Computed values

Task: estimate the DFT-HSE06 result for orthorhombic CoNi₃Al₃(100) in Imm2 (t_film = 6.6 Å) (remark: doubtful).
Answer: density of states within about 0.2 eV of the Fermi energy 0.281 states/eV per atom

Task: estimate the rev-vdW-DF2 result for hexagonal Mg₂RhSi(10-10) in P6₃/mmc (t_film = 10.8 Å) (remark: doubtful).
Answer: density of states within about 0.2 eV of the Fermi energy 0.406 states/eV per atom

Q: What does DFT-HSE06 give for monoclinic ReOF₂ in C2/m (remark: doubtful: the k-mesh, or the interpolation on it, may be too coarse)?
A: The density of states within about 0.2 eV of the Fermi energy is 0.126 states/eV per atom.

Q: What does r2SCAN+SOC give for hexagonal LaIrGe(11-20) in P6₃/mmc (t_film = 8.5 Å)?
A: The density of states within about 0.2 eV of the Fermi energy is 0.574 states/eV per atom.

Q: What does DFT-r2SCAN give for the (10-10) surface of Hf3Pt2NiAl3 in P-62m (12.2 Å film) (remark: doubtful)?
A: The density of states within about 0.2 eV of the Fermi energy is 0.520 states/eV per atom.

Q: What does r2SCAN+rVV10 give for tetragonal Zr₄FeGa(110) in P4/mcc (t_film = 9.1 Å)?
A: The density of states within about 0.2 eV of the Fermi energy is 0.824 states/eV per atom.

Task: estimate the DFT-PBEsol result for monoclinic Ta₄W₃Mo₄(110) in C2/m (t_film = 4.4 Å).
Answer: density of states within about 0.2 eV of the Fermi energy 1.072 states/eV per atom

Q: What does DFT-r2SCAN give for a (100) film of BaPdGe3 (about 9 Å thick, with Ni for the outermost Pd) (remark: doubtful)?
A: The density of states within about 0.2 eV of the Fermi energy is 0.434 states/eV per atom.